crystal & space group & system & method & remark & smallest-magnitude principal value of the ¹⁷⁷Hf hyperfine tensor [MHz] & intermediate-magnitude principal value of the ¹⁷⁷Hf hyperfine tensor [MHz] & ¹⁷⁷Hf HFC principal value A$_{ii}$ (greatest in magnitude) [MHz] \\
\hline
monoclinic HfO$_{2}$ & P2$_{1}$/c, No. 14 & defect pair of a silicon atom occupying a hafnium lattice site and a lanthanum atom occupying a hafnium lattice site, charge 0, spin 1/2, about C1 symmetry, nucleus: Hf with 7 O at 2.04 to 2.23 Å, 2.17 Å from the atom with the most spin & HSE06 & a lower, rearranged state exists; the isotropic part lacks core polarization & -9.44 & -9.67 & -11.1 \\